Calculated properties

At the r2SCAN+rVV10 level, tetragonal ZnTl2SiTe4 (I-42m, No. 121) shows a G of 16 GPa and an E of 40 GPa.

According to DFT (r2SCAN), tetragonal ScFeSi3 (scandium iron silicide) (I4mm, No. 107) has a G of 55 GPa and an E of 145 GPa.

According to DFT (PBEsol), MgNi2Si (Fm-3m) has a G of 57 GPa and an E of 152 GPa.

At the r2SCAN+D4 level, trigonal Hf4N3F2 (P-3m1, No. 164) shows a G of 45 GPa and an E of 117 GPa.

According to DFT (r2SCAN), tetragonal Co8Ni intermetallic (I4/mmm, No. 139) has a G of 103 GPa and an E of 265 GPa.

At the r2SCAN+rVV10 level, rhombohedral LiGeTe2 (R-3m, No. 166) shows a G of 26 GPa and an E of 64 GPa.

According to DFT (r2SCAN), PKU-5 (Al4B6O15) has a G of 80 GPa and an E of 195 GPa.

According to r2SCAN+rVV10, ScHfIrPtSb2 (P3m1) has a G of 70 GPa and an E of 181 GPa.

At the r2SCAN+rVV10 level, monoclinic HgIn4S6 (mercury indium sulfide) (C2/m, No. 12) shows a G of 32 GPa and an E of 82 GPa.

At the DFT (r2SCAN) level, BeB2O4 (Pna21) shows a G of 168 GPa and an E of 397 GPa.

At the r2SCAN+U level, monoclinic Ti2Cu3Na6GeO12 (C2/m, No. 12) shows a G of 70 GPa and an E of 174 GPa.

At the r2SCAN+U level, tetragonal Nb3V5O20 (niobium vanadium oxide) (P4, No. 75) shows a G of 42 GPa and an E of 95 GPa.